Benchmark for tetragonal LiYO2 (I41/amd)

Lattice constant a: calculated: DFT-r2SCAN 4.427 Å; DFT-HSE06 4.403 Å; DFT-PBEsol 4.407 Å | measured: 4.44 Å (tetragonal, α-LiFeO2 type, X-ray diffraction)
Lattice constant c: calculated: DFT-PBEsol 10.33 Å; DFT-r2SCAN 10.38 Å; DFT-HSE06 10.51 Å | measured: 10.35 Å (tetragonal, α-LiFeO2 type, X-ray diffraction); 10.3 Å (tetragonal, powder, metastable, quenched from above 900 C)